## bixbyite In2O3, substitutional copper on the indium site (Cu_{In}), charge -1, spin 1/2, on the In site with 6 O at a mean 2.19 Å, about C2 symmetry, nucleus: In with 6 O at 2.13 to 2.23 Å, 3.72 Å from the atom with the most spin, mean of 2 alike
r²SCAN on HSE06 geometries results
quadrupolar coupling constant CQ of ¹¹⁵In: 109 MHz
spin-up minus spin-down electron count in the atom's Voronoi cell: 0.001 electrons

## InGaZnO4 [P2/m, #10], substitutional vanadium on the gallium site, Ga and Zn ordered in rows, charge +1, spin 1/2, about Cs symmetry, nucleus: In with 6 O at 2.14 to 2.22 Å, 3.63 Å from the atom with the most spin, mean of 2 alike
r²SCAN on HSE06 geometries results
remark: the sign means little, as η is near 1
quadrupolar coupling constant CQ of ¹¹⁵In: 142 MHz